When a (001) film of tungsten molybdenum silicide W2MoSi6 (~10 Å thick ({100} of the parent tetragonal lattice), outermost W replaced by Ta) is calculated with GGA-PBEsol, the work function is 5.0 eV.
We ran PET-OMat-S+D3(BJ) (machine-learned potential) on an antimony-for-sulfur substitution (site 5 of 5) in Hf3S5Se in P3m1, No. 156 (1 in every 20 substituted) and found that its substitution energy is 3.3 eV.
When NbWCN in P3m1, No. 156 is calculated with BLYP, the theoretical band gap is 0.0 eV.
When a sheet of LaOBiSe2 is calculated with GGA-PBE, the mean electron effective mass is 0.14 m_e.
We ran r²SCAN on KAu4In6 in P-6m2 and found that its density of states within about 0.4 eV of the Fermi level is 0.317 states/eV per atom.
When the (110) surface of Ti2CuAl in Pmmm (6.9 Å film) is calculated with PET-OMat-S (machine-learned potential), the surface energy is 1.6 J/m2.
When the indium gold sulfide InAuS3 in Cc, No. 9 is calculated with HSE06@PBE, the theoretical band gap is 2.1 eV.
When Janus PtSSe in P3m1 is calculated with PBE+D3(BJ), the formation energy is -0.4 eV/atom.